At the r2SCAN+rVV10 level, a fcc Al(110)/rhombohedral NaHF2(01-12) stack (remark: this method failed a lab check: work of separation) shows an interfacial work of separation of 0.297 J/m^2.